DFT-HSE06 gives a (001)-oriented Ba2VO4 surface (space group No. 139) (13.3 Å thick) a magnetic moment per atom of 0.14 μB/atom.
In the lab, undoped BiNbO4 (phase not stated) shows a band gap of 2.6 eV. DFT-HSE06 predicts that neutral Va_{O} in BiNbO4 (space group No. 88) (periodic cell with 24 atoms) has a computed maximum gap around the Fermi energy of 2.122 eV and a computed energy of the lowest unoccupied state relative to the highest occupied state of 2.122 eV.